Sn3S4 (C2/m); r²SCAN+rVV10; elastic shear modulus 21 GPa; Young's modulus of elasticity 54 GPa
CuAu-ordered GaAlAs$_2$; HSEsol; static dielectric constant κ 11.3
NaNi$_4$(CO$_3$)$_3$(OH)$_3$·3H$_2$O (P6$_3$, no. 173); HSE06, on the structure from r²SCAN+U, of the electrons alone, at long wavelengths; optical birefringence 0.035; RI 1.665 [observed: refractive index = 1.65 (kambaldaite, at 589 nm, in the basal plane)]
CaCu2O4 (I41/a); r2SCAN meta-GGA; magnetic moment 0.00 μB/atom
Ba$_5$Sb$_2$O$_2$ (P4/mmm, no. 123); r2SCAN meta-GGA; high-frequency dielectric constant 7.49
tetragonal urea (carbamide); r2SCAN meta-GGA; ρ 1.37 g/cm³; energy relative to competing phases -2 meV atom⁻¹; E$_{coh}$ 4.22 eV per atom
Bi2OTe2 (P4/nmm); HSE06+D3; computed direct band gap 0.97 eV; ρ 8.61 g/cm³; energy relative to competing phases 117 meV atom⁻¹
SrBiO$_3$ (P2$_1$/c, no. 14); r²SCAN+rVV10; ρ 7.47 g/cm³; energy relative to competing phases -11 meV atom⁻¹; E$_{coh}$ 4.67 eV per atom
Co$_2$TiGe (Fm$\bar{3}$m, no. 225); r2SCAN meta-GGA; intermediate-to-maximum principal plasma frequency ratio 1; flat-surface solar absorptance 52 %; visible light transmission (VLT) at 10 nm film thickness 17 %; plasmonic FOM (−Re ε/Im ε) at 633 nm 0.00; reflectance at 633 nm 47 %; reflectivity difference ΔR between polarisations at λ = 633 nm 0 points
La$_4$Ni$_2$InB$_6$ (Cmmm, no. 65); r2SCAN meta-GGA; volume 17.4 Å³/atom
Co$_2$ZnSi (P4/mmm, no. 123); DFT (PBEsol); magnetic moment 0.00 μB/atom
Pt3ZnB (Cmcm), (001) surface plane; r2SCAN meta-GGA; surface energy 1.48 J/m2
Nb$_2$CuAl$_3$ (P4$_3$32, no. 212); r2SCAN meta-GGA; CIELAB a* − b* 5.4
CaPdIn$_2$ (Cmcm, no. 63); r2SCAN meta-GGA; electrical resistivity of a square nanowire 8 nm wide at 300 K (r2SCAN, with any SOC correction) 25.5 μΩ·cm; Drude relaxation time at 300 K (r2SCAN, with any spin-orbit correction) 13.1 fs; phonon-limited resistivity at 77 K from the Ziman formula (r2SCAN, including any spin-orbit correction) 3.14 μΩ·cm; r2SCAN plasma energy including any spin-orbit correction 4.87 eV; relative increase in electron-phonon resistivity with temperature at 300 K in r²SCAN (spin-orbit correction included, if any) 0.347 % per K; resistivity anisotropy ρ$_{max}$/ρ$_{min}$ (r2SCAN, with any spin-orbit correction) 1.80
Zn3InAlO6 (R3m); Boltzmann equation in r²SCAN; wave-like tunneling fraction of the lattice thermal conductivity at 300 K from the Boltzmann transport equation with r2SCAN 0.87 %; ratio of maximum to minimum directional lattice thermal conductivity at 300 K from the Boltzmann transport equation with the r2SCAN functional 2.03; worst-direction phonon thermal conductivity k$_{ph}$ at 300 K (Boltzmann transport, r2SCAN) 15.18 W/(m K); mean ratio of phonon line width to phonon frequency at 300 K (DFT-BTE, r2SCAN) 1.02 %; Tr(κ$_L$)/3 (r2SCAN, T = 300 K) 25.6 W/(m K)
beta-tungsten monoboride(111) surface (Cmcm, no. 63); r²SCAN+rVV10; surface energy 2.69 J/m2
Cu2ZnIn2S5 (Cm); r2SCAN meta-GGA; magnetic moment 0.00 μB/atom
CsAgThS$_3$ (Cmcm, no. 63); r²SCAN+rVV10; computed E$_g$ 2.78 eV
LuMn$_6$AlGe$_5$ (P$\bar{6}$m2, no. 187); r2SCAN meta-GGA; elastic shear modulus 80 GPa; Young's modulus of elasticity 185 GPa
TiB (Pnma); phonons alone in r²SCAN, at 300 K; electron MFP at 300 K (r²SCAN, incl. SOC correction if any) 7.3 nm; phonon-limited electrical resistivity at 300 K (r2SCAN, including any spin-orbit correction) 15.77 μΩ·cm
Pt8Ga (I4/mmm); r2SCAN meta-GGA; ρ 19.90 g/cm³; energy relative to competing phases 8 meV atom⁻¹; E$_{coh}$ 5.57 eV per atom; total DOS at the Fermi energy 1.00 per eV per atom
aragonite (calcium carbonate), (210) slab; r2SCAN meta-GGA; E$_{vac}$ − E$_{VBM}$ 5.89 eV
TiSi$_2$O$_6$ (C2/c, no. 15); r2SCAN meta-GGA; ρ 3.17 g/cm³; energy relative to competing phases 24 meV atom⁻¹; E$_{coh}$ 6.55 eV per atom
skutterudite Co$_2$Ge$_3$S$_3$; HSE06 hybrid DFT; computed E$_g$ 1.19 eV
AuCu3-type YSn$_3$ (Pm$\bar{3}$m, no. 221); linear response in r²SCAN; electron-phonon mass enhancement parameter λ at the r2SCAN level 1.30
In$_4$Te(110) surface (I4/m, no. 87); r²SCAN+rVV10; surface energy 0.44 J/m2
LiBi (P4/mmm, no. 123); r²SCAN+rVV10; K$_0$ 39 GPa
Na4Ni3Sb2O10 (C2/m); r²SCAN+U; ρ 5.13 g/cm³; energy relative to competing phases 18 meV atom⁻¹
Cu$_2$SnTe$_2$S (Imm2, no. 44); r2SCAN meta-GGA; elastic shear modulus 24 GPa; Young's modulus of elasticity 62 GPa
PbSb2Te4 (R-3m); HSE06 hybrid DFT; computed direct band gap 0.46 eV
Sr$_4$Se$_3$ (R$\bar{3}$m, no. 166); G0W0 from r²SCAN; band narrowing at E$_F$ from r2SCAN to G0W0 -9 %; occupied bandwidth from G₀W₀ on top of r²SCAN 1.96 eV; Z(E$_F$) from r2SCAN-based G0W0 0.62
HfCuGeAs (P4/nmm); r2SCAN meta-GGA; ΔE$_f$ -0.56 eV per atom